r²SCAN run on cubic Sc2O3 finished: density = 3.85 g/cm³, energy above competing phases = -898 meV/atom, cohesive energy = 7.17 eV/atom [measured: density 3.86 g/cm³ (calculated theoretical (pore-free) density), cohesive energy 7.07 eV per atom (heats of formation)]
optB86b-vdW run on Zr2HCl6 (Amm2) finished: density = 3.02 g/cm³, energy above competing phases = 79 meV/atom, states at Fermi level = 0.12 per eV per atom
r²SCAN run on rhombohedral In2TeSe (R3m, rhombohedral) finished: density = 5.31 g/cm³, energy above competing phases = 20 meV/atom, cohesive energy = 2.96 eV/atom
r2SCAN+rVV10 run on trigonal Sr2(CN2)F2 (P-3m1, trigonal) finished: density = 3.62 g/cm³, energy above competing phases = 9 meV/atom, cohesive energy = 5.69 eV/atom
r²SCAN run on Zr4RuRh (I422) finished: density = 7.81 g/cm³, energy above competing phases = 47 meV/atom, cohesive energy = 6.24 eV/atom, states at Fermi level = 0.89 per eV per atom
GGA-PBEsol run on hexagonal PbNbS2 (P-6m2, hexagonal) finished: density = 7.10 g/cm³, states at Fermi level = 0.31 per eV per atom
r2SCAN+rVV10 run on orthorhombic Tl3(BH4)Br2 (C222, orthorhombic) finished: density = 6.80 g/cm³, energy above competing phases = 24 meV/atom, cohesive energy = 2.97 eV/atom
GGA-PBEsol run on tetragonal Hf2SnH (I4/mcm, tetragonal) finished: density = 12.02 g/cm³, states at Fermi level = 0.37 per eV per atom